According to HSE06 + a hydrogenic model with r²SCAN's band mass, interstitial Cl in diamond cubic Si (Fd-3m) (remark: a lower state may be missing; this method missed its lab check) has an ε(+/0) − Ev of 1.11 eV and an Ec − ε(+/0) of 0.03 eV.
At the PBEsol ΔSCF on r²SCAN+rVV10 geometries level, an F atom (bonded to N; one of 3 alike) of intact adsorbed NF3 on Ir(111) slab with a p(2×2) array of O adatoms in threefold fcc positions (¼ monolayer) (θ = 0.98 nm⁻²) (remark: its lab check passed, but had no case like this; at best metastable, as a reacted form is lower) shows a F 1s core-level binding energy (CLBE, Fermi-level reference, aligned to one measured peak) of 685.84 eV.
According to r²SCAN+rVV10, the reaction Si-O + HCl → Si-Cl + H-O of one molecule with one Si-O bond in methylated silica glass (SiCOH) with three Si atoms for every two methyl groups (simulation cell Si27C18O45H54) (attack at the Si of one SiO3C1 unit, 1.63 Å bond picked for low saddle-point energy, leaving O shared by 2 Si with a bridging angle of 140°) (remark: this method missed its lab check on reaction energies; the glass is a bond-switching model) has a reaction Gibbs energy at 25 °C and 1 bar partial pressure of each gas of 0.31 eV, a reaction Gibbs energy at 400 °C and 1 bar partial pressure of each gas of 0.85 eV and a reaction Gibbs energy at 900 °C and 1 bar partial pressure of each gas of 1.54 eV.
According to rev-vdW-DF2//r²SCAN+rVV10, the reaction O-H* + O-SiPh(OMe)2* → (O)2SiPh(OMe)* + MeOH (later ligand exchange; following O-H* + SiPh(OMe)3 → O-SiPh(OMe)2* + MeOH; the grafted Si is bonded to one O of the surface) on OH-covered a-SiO2 with 4.1 OH nm⁻² (1.45 nm² surface cell) (remark: not checked against measurements; may be largely strain; one patch of a glass that a learned potential made) has a ΔE_rxn (separated products) of 1.33 eV, a reaction energy to the adsorbed products, before desorption of 0.95 eV and a product desorption energy of 0.38 eV.
At the r2SCAN level, a Zn atom (bonded to 4 O; 3.34 Å from the defect) at an O vacancy (charge +2; the missing O was bonded to 1 In and 3 Zn; nearest metals Zn at 2.0 Å, Zn at 2.3 Å, In at 2.6 Å, Zn at 2.7 Å and Zn at 3.3 Å) in amorphous In-Zn oxide (In:Zn = 1:3) (remark: such values missed their lab check; a learned potential made the glass; the sign means little, as η is near 1) shows a QCC C_Q for Zn-67 of -24.6 MHz and a quadrupolar asymmetry of 0.97.
At the r2SCAN level, a Ti interstitial defect in 4H-carborundum (#186) (net spin moment: 2 μB for charge +2, 3 μB for charge +1) (remark: this method missed its lab check) shows an ε(2+/+) − Ev of 1.49 eV and an Ec − ε(2+/+) of 1.12 eV.
According to HSE06, the P-for-Si substitution at an undercoordinated Si site (three Si–N back bonds, one dangling bond) near the interface in SiO2-capped Si3N4 (6.8 Å into the a-Si3N4 from interface 1) (remark: one site in one model) has a total spin moment in charge state +2 of 0.00 μB, a shortest bond distance from the P atom, to a neighbouring N, charge state +2 of 1.607 angstrom and a Q(P) from IAO analysis, charge state +2 of 1.80 e.
At the HSE06 on r²SCAN geometries level, an O atom (bonded to 2 In and 1 Ga; 2.34 Å from the defect) at interstitial H (charge +1; as a hydroxyl; nearest metals Ga at 2.4 Å, In at 2.7 Å, Ga at 2.8 Å, Ga at 3.0 Å and In at 3.2 Å) in amorphous oxide of In and Ga in the atomic ratio 2:1 (remark: such values missed their lab check; a learned potential made the glass) shows a ¹⁷O quadrupolar coupling constant C_Q of 5.25 MHz.
According to PBE0-D3(BJ), the gas-phase reaction W(NtBu)2(NMe2)2 + H2 → W(NtBu)2H(NMe2) + HNMe2 (remark: not checked against measurements) has a heat of reaction at 298 K (ΔH, negative if exothermic) of 53.6 kJ mol⁻¹ and an entropy of reaction, ΔS_rxn (T = 298 K, P = 1 bar) of 53 J/(mol K).
According to CCSD(T)//ωB97X-D3(BJ), the polar dissociation of an isolated GaF2I molecule to GaF2⁺ and I⁻ by electron impact (remark: not checked against measurements) has a minimum energy thermochemically required for the reaction at 0 K of 9.24 eV.
According to HSE06, a B interstitial defect in ordered In0.75Al0.25As (#215) (chemically ordered alloy) has a minimum B–As interatomic distance in charge state +3 of 2.06 angstrom and a minimum B–As interatomic distance in charge state +1 of 1.85 angstrom.
According to PBE0-D3(BJ)//ωB97X-D3(BJ), the gas-phase dissociative ionization e⁻ + CoH(chd) → Co(chd) + H⁺ + 2 e⁻ (chd: 1,3-cyclohexadiene) (remark: not checked against measurements; a ground state's spin is unsure) has a minimum energy thermochemically required for the reaction at 0 K of 16.65 eV.
At the transition-state theory on r²SCAN+rVV10 level, the reaction O-H* + Ru(EtCp)2 → O-Ru(EtCp)* + EtCpH (Ru(EtCp)2 = bis(ethylcyclopentadienyl)ruthenium) at a full inhibitor layer of trimethoxy(propyl)silane (bound by Si(nPr)(OMe)3 + H* → SiC5H13O2* + CH4O; 2.5 per nm²), less one molecule per cell, on amorphous HfO2 film surface with an areal OH density of 6.7/nm² (1.19 nm² slab cell, gas phase at 10 Pa) (remark: not checked against measurements; a surface atom is drawn up, over an unknown barrier; an unconfirmed saddle; one patch of a glass that a learned potential made; the separated products may be too high; with estimated vibrations) shows a log10 of the net turnover frequency in s⁻¹ at 150 °C, neglecting competing reactions of -33.4, a log10 of the net turnover frequency in s⁻¹ at 250 °C, neglecting competing reactions of -26.3 and a log10 of the net turnover frequency in s⁻¹ at 350 °C, neglecting competing reactions of -21.5.
According to binary-encounter-Bethe (BEB) theory on Hartree-Fock orbitals with an ωB97M-V threshold, gaseous Cr(PF3) (name: (trifluorophosphine)chromium) (remark: not checked against measurements; Hartree-Fock's electronic state may differ from DFT's) has a maximum total ionisation cross section by electron impact of 9.23 Å² and an electron energy at the ionization cross section maximum of 92 eV.
According to r²SCAN+rVV10, a Si atom (in SiH2; bonded to 2 H, and to 3 W of the surface) of the adsorbed product of the step SiH4 → SiH3* + H* on clean W(110) (θ = 0.88 nm⁻²) (remark: the product may have lower forms) has a length of the shortest silicon–hydrogen bond of 1.48 angstrom, a longest Si-H bond distance of 1.70 angstrom, a shortest Si(adsorbate)–W(surface) bond length of 2.49 angstrom, a d_max(Si–W) to the surface of 2.57 angstrom and a height relative to the topmost heavy atom of the surface before adsorption of 1.9 angstrom.
At the r²SCAN-D4/SMD//B3LYP-D4 level, the aqueous oxidation of the Si-H bond of Si(SiH3)(CH3)(OH)-H (a cluster model of silicon with carbon) by H2O2 (extra explicit H2O: 3, etchant: 1 M, path: alternative to the lowest found, mechanism: one-step oxidation) (remark: this method missed its lab check) shows a Gibbs free energy of activation ΔG‡ at 25 °C for the greatest climb from the reactants or any previously reached minimum of 83.3 kJ mol⁻¹.
According to harmonic transition-state theory on optB88-vdW//rev-vdW-DF2, the dissociation of adsorbed SiCl3CH3 to adsorbed CH3 and SiCl3 on Si-terminated HfSi(210) (lattice constants b < c < a) (remark: the same calculation in rev-vdW-DF2 missed its lab check on barriers; only an estimate, as no saddle converged) has a log10 k_fwd (s⁻¹) at 200 °C of 2.3, a log10 k_fwd (s⁻¹) at 300 °C of 3.9, a log10 k_fwd (s⁻¹) at 400 °C of 5.0, a common logarithm of the rate constant of the back reaction in s⁻¹ per site, at 300 °C and unit coverages of -1.0 and a log10 of the probability of reaction per surface impingement from the gas at 300 °C of -5.8.
According to ωB97M-V//ωB97X-D3(BJ), the gas-phase dissociation RuClBr3⁻ → RuBr3 + Cl⁻ (remark: not checked against measurements; a ground state's spin is unsure) has an energy of dissociation at 0 K of 2.98 eV.
According to r2SCAN, InAs (F-43m) at a substitutional S doping level of 5.6×10²⁰ cm⁻³ (As-site dopant fraction x = 3.12%) (periodically arranged neutral dopants, cell fixed to the undoped r2SCAN+rVV10 one) (remark: not checked against measurements) has a change in the Fermi level's height above the CBM on including SOC (rigid bands of the undoped host filled with as many electrons) of -0.003 eV.
According to rev-vdW-DF2, cyclo-C(CH2CH3)CH2CH2CH2CH2_ads at the Ru(10-15) surface (remark: this method missed its lab check) has a formation energy relative to CH4(g) and H2(g) of 3.85 eV.
According to ωB97M(2)//PBE0-D3(BJ), the gas-phase reaction Cu(thd)2 → Cu(thd) + thd (thd: 2,2,6,6-tetramethyl-3,5-heptanedionato) (remark: not checked against measurements) has a reaction enthalpy for bond cleavage at 298 K of 294.8 kJ mol⁻¹.
At the r²SCAN+rVV10 level, a rearranged OH-bearing amorphous InGaZnO4 slab with 1.7 Cl atoms per nm² in place of OH (1.16 nm² surface cell) (remark: from a provisional projection; one patch of a glass that a learned potential made) shows an avg. ICOHP (In–O back bonds, intact), before modification, surface In binding 1 added Cl of -3.20 eV and a mean ICOHP of remaining indium–oxygen back bonds after the modification at surface In attached to 1 added Cl of -3.14 eV.
At the r²SCAN+rVV10//rev-vdW-DF2 level, SiHCl(ads) → SiCl(ads) + H(ads) on Si-terminated tetragonal WSi2(112) (remark: the same calculation in rev-vdW-DF2 missed its lab check; the barrier may be too low, as DFT didn't follow the whole path) shows a forward activation barrier from the adsorbed reactant of 0.67 eV.
According to r2SCAN, a H interstitial defect next to a H interstitial defect in 2H-molybdenum(IV) sulfide (2H polytype, at the measured lattice, charge 0, Ci symmetry, atom: one of the defect's two H, with 1 H as neighbours) has a largest principal self-force constant with all other atoms frozen of 31.9 eV/Å², an on-site IFC (intermediate axis, other atoms fixed) of 1.26 eV/Å², a lowest eigenvalue of the single-atom Hessian (all other atoms frozen) of 0.72 eV/Å² and a H − D isotopic difference in harmonic zero-point vibrational energy (ZPVE) of 57 meV.